Relaxed structures from a DFT study of these cases:
- solid Fe(C8H7)(C5H5) (C8H7 has SMILES CC#Cc1ccc[cH-]1); molecular crystal
- gaseous Fe(C8H7)(C5H5) (C8H7 has SMILES CC#Cc1ccc[cH-]1)

They can include metastable forms, forms that only their symmetry keeps from distorting, and reference structures, such as a clean host or a free molecule. Many lattices were held, and may come from another functional.

The crystal (Fe(C8H7)(C5H5)), relaxed in rev-vdW-DF2 with the lattice free:
{"group": "P-1", "cell": {"a": 9.488, "b": 10.25, "c": 11.028, "alpha": 76.58, "beta": 85.48, "gamma": 69.33}, "sites": [["C", "2i", 0.084, 0.6923, 0.6063], ["C", "2i", 0.1211, 0.6052, 0.5156], ["C", "2i", 0.1316, 0.3129, 0.0173], ["C", "2i", 0.1357, 0.9423, 0.3848], ["C", "2i", 0.1764, 0.91, 0.9172], ["C", "2i", 0.1922, 0.4569, 0.2368], ["C", "2i", 0.1956, 0.8464, 0.3027], ["C", "2i", 0.2063, 0.1768, 0.0976], ["C", "2i", 0.2127, 0.769, 0.9984], ["C", "2i", 0.2196, 0.6678, 0.6704], ["C", "2i", 0.2246, 0.1918, 0.702], ["C", "2i", 0.239, 0.0983, 0.6173], ["C", "2i", 0.2431, 0.3541, 0.9381], ["C", "2i", 0.2461, 0.6506, 0.0668], ["C", "2i", 0.2501, 0.021, 0.5455], ["C", "2i", 0.2596, 0.9384, 0.4563], ["C", "2i", 0.2799, 0.5265, 0.524], ["C", "2i", 0.2835, 0.3202, 0.3064], ["C", "2i", 0.289, 0.5153, 0.1503], ["C", "2i", 0.3407, 0.5655, 0.6196], ["C", "2i", 0.355, 0.7816, 0.3229], ["C", "2i", 0.3638, 0.1337, 0.068], ["C", "2i", 0.3867, 0.2435, 0.9693], ["C", "2i", 0.395, 0.8365, 0.418], ["C", "2i", 0.4356, 0.2915, 0.2628], ["C", "2i", 0.4397, 0.4105, 0.1661], ["Fe", "2i", 0.2398, 0.7409, 0.4834], ["Fe", "2i", 0.295, 0.3237, 0.1208], ["H", "2i", 0.0117, 0.3741, 0.0176], ["H", "2i", 0.0177, 0.0057, 0.3934], ["H", "2i", 0.0268, 0.2334, 0.3783], ["H", "2i", 0.0434, 0.6023, 0.4496], ["H", "2i", 0.0624, 0.9473, 0.8767], ["H", "2i", 0.0711, 0.5086, 0.2458], ["H", "2i", 0.1193, 0.2075, 0.7562], ["H", "2i", 0.132, 0.8232, 0.2375], ["H", "2i", 0.1545, 0.118, 0.1714], ["H", "2i", 0.181, 0.9898, 0.9677], ["H", "2i", 0.2231, 0.4536, 0.8684], ["H", "2i", 0.2245, 0.2984, 0.6513], ["H", "2i", 0.2293, 0.7202, 0.7432], ["H", "2i", 0.2453, 0.2484, 0.379], ["H", "2i", 0.2565, 0.9095, 0.839], ["H", "2i", 0.3186, 0.148, 0.7695], ["H", "2i", 0.343, 0.4533, 0.4656], ["H", "2i", 0.4317, 0.7016, 0.2762], ["H", "2i", 0.4507, 0.0365, 0.1146], ["H", "2i", 0.4585, 0.5274, 0.6467], ["H", "2i", 0.4622, 0.5789, 0.8881], ["H", "2i", 0.4696, 0.8057, 0.7035], ["H", "2i", 0.4932, 0.1912, 0.544], ["H", "2i", 0.495, 0.2448, 0.9293]]}

A free molecule (13 C, 1 Fe and 12 H atoms), relaxed in rev-vdW-DF2:
26
pbc="F F F"
H -2.197 2.639 3.948
H -3.404 1.635 3.115
H -2.801 3.12 2.347
H 0.277 1.699 -2.371
H 1.787 -0.373 -3.261
H -1.876 0.674 -1.084
H 0.55 -2.677 -2.545
H -1.724 -2.029 -1.213
H 3.403 -0.368 -0.449
H 2.166 -2.673 0.264
H 1.867 1.706 0.406
H -0.134 -2.023 1.559
C -1.443 1.494 2.331
C -0.551 0.856 1.806
C -2.507 2.255 2.963
C 0.04 0.643 -2.265
C 0.839 -0.452 -2.733
C -1.106 0.101 -1.597
C 0.185 -1.67 -2.355
C -1.018 -1.328 -1.653
C 2.468 -0.447 0.102
C 1.814 -1.666 0.479
C 1.662 0.647 0.545
C 0.601 -1.33 1.157
C 0.499 0.111 1.216
Fe 0.606 -0.543 -0.712

A free molecule (13 C, 1 Fe and 12 H atoms), relaxed in rev-vdW-DF2:
26
pbc="F F F"
H -3.464 1.67 3.023
H -2.743 3.161 2.377
H -2.251 2.555 3.975
H 0.416 1.769 -2.292
H 1.891 -0.318 -3.205
H -1.816 0.77 -1.124
H 0.555 -2.604 -2.625
H -1.746 -1.93 -1.352
H 3.4 -0.474 -0.341
H 2.061 -2.757 0.245
H 1.904 1.622 0.53
H -0.261 -2.073 1.481
C -1.474 1.465 2.331
C -0.589 0.811 1.815
C -2.528 2.247 2.954
C 0.141 0.718 -2.235
C 0.922 -0.385 -2.716
C -1.046 0.191 -1.631
C 0.215 -1.594 -2.409
C -1.001 -1.237 -1.738
C 2.443 -0.54 0.172
C 1.736 -1.747 0.483
C 1.659 0.567 0.625
C 0.51 -1.392 1.129
C 0.455 0.049 1.236
Fe 0.61 -0.543 -0.71

A free molecule (13 C, 1 Fe and 12 H atoms), relaxed in rev-vdW-DF2:
26
pbc="F F F"
H 3.377 -2.942 1.885
H 1.953 -3.288 2.892
H 3.216 -2.187 3.486
H -3.35 -0.126 -0.469
H -2.515 1.336 -2.593
H -1.444 -1.982 0.071
H -0.102 0.379 -3.373
H 0.56 -1.67 -1.72
H -1.799 2.909 0.506
H 0.218 3.205 -1.28
H -1.186 0.814 2.124
H 2.079 1.292 -0.766
C 1.959 -1.373 1.986
C 1.376 -0.432 1.484
C 2.657 -2.496 2.589
C -2.431 -0.282 -1.03
C -1.989 0.492 -2.152
C -1.428 -1.265 -0.748
C -0.714 -0.015 -2.564
C -0.367 -1.1 -1.696
C -0.891 2.312 0.464
C 0.176 2.468 -0.48
C -0.575 1.208 1.315
C 1.156 1.462 -0.216
C 0.706 0.675 0.909
Fe -0.64 0.606 -0.623
